First-principles data

LiRuZnSb (F-43m, no. 216)
functional: r2SCAN+rVV10
formation energy from the elements: 0.08 eV/atom

ZnNb2S4 (F-43m, no. 216)
functional: r2SCAN
formation energy from the elements: -1.11 eV/atom

RbAgF3 (I4/mcm, no. 140)
functional: r2SCAN
formation energy from the elements: -2.07 eV/atom

lithium tetrahydridoborate (Pnma, no. 62)
functional: r2SCAN
formation energy from the elements: -0.37 eV/atom
lab value: formation enthalpy -0.33 eV/atom (298 K)

KSrRhH6 (F-43m, no. 216)
functional: r2SCAN+rVV10
formation energy from the elements: -0.58 eV/atom

Tl4HfTe4 (R-3, no. 148)
functional: r2SCAN+rVV10
formation energy from the elements: -0.57 eV/atom

Y2IrH2 (I4/mmm, no. 139)
functional: PBEsol
formation energy from the elements: -0.75 eV/atom

Au3BSe3 (R3c, no. 161)
functional: r2SCAN+rVV10
formation energy from the elements: 0.13 eV/atom

rubidium hexafluorostannate(IV) (Fm-3m, no. 225)
functional: r2SCAN
formation energy from the elements: -2.97 eV/atom

Rb2KZn2F7 (I4/mmm, no. 139)
functional: r2SCAN+rVV10
formation energy from the elements: -2.89 eV/atom

LiMgPdZn (F-43m, no. 216)
functional: PBEsol
formation energy from the elements: -0.46 eV/atom

BaCuSi2P3 (P21/m, no. 11)
functional: r2SCAN
formation energy from the elements: -0.58 eV/atom